Calculated properties

Calculations on a neutral oxygen vacancy (site 1 of 2) in hexagonal SiO<sub>2</sub> (silicon dioxide) (P6<sub>3</sub>22, #182) (oxygen-rich, 36 atoms/cell) with MACE-MPA-0 (machine-learned potential) yield an E<sub>form</sub> of 5.69 eV.
Calculations on neutral boron at an interstitial site in hexagonal ordered Ta<sub>0.5</sub>Nb<sub>0.5</sub>C (P-6m2, #187) (48-atom supercell, referenced to the pure elements) with DFT (PBE) (remark: doubtful: it includes the strain energy of another functional's geometry) yield an E<sub>form</sub> of 2.27 eV.
With DFT-LDA, we obtain for a neutral oxygen vacancy (next to 1 Sc and 3 Zn) in rhombohedral In1 O4 Sc1 Zn1 (R3m, #160) (28-atom supercell, referenced to the pure elements) an E<sub>form</sub> of 5.13 eV.
With optB88-vdW, we obtain for a neutral nitrogen vacancy (next to 6 W) in hexagonal N3 Ta1 W2 (P-6m2, #187) (24-atom supercell, referenced to the pure elements) (remark: doubtful: it includes the strain energy of another functional's geometry) an E<sub>form</sub> of 0.10 eV.
With r2SCAN+D3(BJ), we obtain for a neutral Ta interstitial in WTaS3Se (P3m1) (24-atom cell, from the pure elements) an E<sub>form</sub> of -0.79 eV.
With MACE-MPA-0 (machine-learned potential), we obtain for neutral lithium at an interstitial site in tetragonal CuO (copper(II) oxide) (P4<sub>2</sub>/mmc, #131) (copper-rich, 32 atoms/cell) an E<sub>form</sub> of -0.63 eV.
Calculations on a neutral carbon vacancy (site 1 of 5) in monoclinic ordered Sn<sub>0.2</sub>Si<sub>0.8</sub>C (Cm, #8) (30-atom supercell, referenced to the pure elements) with SevenNet-l3i5 (machine-learned potential) yield an E<sub>form</sub> of 3.04 eV.
Calculations on a neutral titanium vacancy in orthorhombic ordered Hf<sub>0.5</sub>Ti<sub>0.5</sub>N (Pmmn, #59) (32-atom supercell, referenced to the pure elements) with r2SCAN meta-GGA (remark: doubtful: it includes the strain energy of another functional's geometry) yield an E<sub>form</sub> of 2.53 eV.
With DFT (PBE), we obtain for a neutral nitrogen vacancy (next to 6 Zr) in rhombohedral ordered Hf<sub>0.6</sub>Zr<sub>0.4</sub>N (R-3m, #166) (30-atom supercell, referenced to the pure elements) an E<sub>form</sub> of 3.03 eV.
Calculations on a neutral Mg vacancy (6-fold site) in Mg2TiSiO6 (Cm) (30-atom cell, from the pure elements) with DFT (PBE) yield an E<sub>form</sub> of 7.64 eV.
Calculations on a neutral nickel-on-copper antisite (next to 12 Cu) in cubic Cu7 Ni1 (Fm-3m, #225) (nickel-rich, 32 atoms/cell) with DFT (PBEsol) yield an E<sub>form</sub> of 0.08 eV.
With r2SCAN+SOC, we obtain for a neutral Zr vacancy (5-fold site) in Zr2TaNb5N5 (Pmm2) (26-atom cell, from the pure elements) (remark: doubtful: it includes the strain energy of another functional's geometry) an E<sub>form</sub> of 3.09 eV.